DFT (PBEsol) gives a neutral Fe-on-Pt antisite in Mn2Fe3PtNi2 (Pm) (32-atom cell) (remark: doubtful: a reported test of magnetic order or of stability may not show what is said of it) a total spin moment per cell of 31.16 Bohr magnetons and a largest on-site spin moment of 2.572 Bohr magnetons. r2SCAN meta-GGA predicts that the neutral Ag_Sc defect in AgCs₂F₆Sc (Fm3̄m) (periodic cell with 40 atoms) has a total spin moment per cell of 2 Bohr magnetons and a largest on-site spin moment of 0.465 Bohr magnetons. PBEsol+U gives the Rb_Cs defect in CoCsK₂O₂ (I4/mmm) (sublattice concentration 1/5) a total spin moment per cell of 10 Bohr magnetons and a largest on-site spin moment of 1.847 Bohr magnetons. HSE06 hybrid DFT predicts that the Mn_V defect (next to 3 C and 3 N) in C₃N₃V₂Zr₄ (P3m1) (sublattice concentration 1/6) (remark: doubtful) has a total spin moment per cell of 1.383 Bohr magnetons and a largest on-site spin moment of 3.400 Bohr magnetons. mBEEF gives the Mg_Li defect in layered LiO₂Rh (sublattice concentration 1/13) (remark: doubtful: the moment doesn't fit the electron count, so bands are partly filled on this k-mesh) a total spin moment per cell of 0.852 Bohr magnetons and a largest on-site spin moment of 0.087 Bohr magnetons. r²SCAN+SOC gives V substituting for Si (site 1 of 2) in SiO2 (C2/c) (16.7% V) a total spin moment per cell of 1 Bohr magnetons, a largest on-site spin moment of 0.920 Bohr magnetons and a largest magnitude of the atomic orbital moment μ_L of 0.011 Bohr magnetons. DFT (PBEsol) gives the Sb_Pb defect in laurionite-type HIOPb (dopant: Sb, 12.5%) a total spin moment per cell of 1 Bohr magnetons and a largest on-site spin moment of 0.170 Bohr magnetons. DFT-LDA predicts that the Ba_Cs defect in Cs₂F₄Pd (P4/mmm) (sublattice concentration 1/8) has a total spin moment per cell of 1 Bohr magnetons and a largest on-site spin moment of 0.174 Bohr magnetons. DFT (PBEsol) gives the Cl_O defect (site 2 of 4) in O₄STe (Cc) (sublattice concentration 1/16) a total spin moment per cell of 1 Bohr magnetons and a largest on-site spin moment of 0.177 Bohr magnetons. r2SCAN meta-GGA predicts that the Ce_V defect in zircon-type LaO₄V (sublattice concentration 1/6) (remark: doubtful: the cell isn't fully relaxed) has a total spin moment per cell of 1 Bohr magnetons and a largest on-site spin moment of 0.201 Bohr magnetons. r²SCAN+D3(BJ)-ATM predicts that the Ge_P defect (site 2 of 2) in CaNa₂O₇P₂ (P1̄) (sublattice concentration 1/8) has a total spin moment per cell of 1 Bohr magnetons and a largest on-site spin moment of 0.722 Bohr magnetons. r2SCAN meta-GGA predicts that the neutral Li_Mn defect in LiMnO₂ (Fddd) (periodic cell with 32 atoms) has a total spin moment per cell of 4 Bohr magnetons and a largest on-site spin moment of 3.371 Bohr magnetons. HISS predicts that Nb substituting for Mo in La2MoO5 (I4/m) (1 in 4) (remark: doubtful: the run may have ended in a false, metastable or unconverged electronic or spin state) has a total spin moment per cell of 3 Bohr magnetons and a largest on-site spin moment of 0.409 Bohr magnetons. r2SCAN meta-GGA predicts that the In_Ti defect in C₆Si₅Ti (R3) (sublattice concentration 1/4) has a total spin moment per cell of 1 Bohr magnetons and a largest on-site spin moment of 0.257 Bohr magnetons. rVV10 predicts that the S_I defect in Bi₂ClISe₂ (P3m1) (sublattice concentration 1/4) has a total spin moment per cell of 0.999 Bohr magnetons and a largest on-site spin moment of 0.288 Bohr magnetons. r2SCAN meta-GGA predicts that the Nb_Cu defect in stannite-type Cu₂S₄SnZn (sublattice concentration 1/10) (remark: doubtful: the moment doesn't fit the electron count, so bands are partly filled on this k-mesh) has a total spin moment per cell of 0.955 Bohr magnetons and a largest on-site spin moment of 0.644 Bohr magnetons.